DFT results

AgPtMg₂ (P4/mmm) | LDA | heat of formation: -0.56 eV atom⁻¹
Sc₂GeTe (R3̄m) | r²SCAN | ρλ product along [001]: 64.83 10⁻¹⁶ Ω m² | energy per atom referenced to the P63/mmc structure: 19.88 meV atom⁻¹
GaNaS₂ (P3̄m1), using the NaAlS₂ cell parameters | RS-DDH | computed lowest direct bandgap: 3.127 eV
Cd3Hg2SeTe4 (R3m), -2.4% biaxial strain in the (10-10) plane | HSE | average volume per atom: 33.2 Å³/atom